compound & system & theory & remark & E_def(surface) [eV] & adsorbate distortion energy [eV] & interaction energy between the deformed adsorbate and the deformed surface [eV] & adsorption energy contribution from nonlocal vdW correlation [eV] \\
\hline
SiH2(NHtBu)2 adsorbed on bare Si0.5Ge0.5(100), with buckled dimers (p(2×2)) & not dissociated, surface concentration 0.41E14 cm-2 & r2SCAN+rVV10 & one random arrangement of the alloy; at best metastable, as a reacted form is lower in r2SCAN+rVV10 & 0.46 & 0.70 & -2.76 & -0.61 \\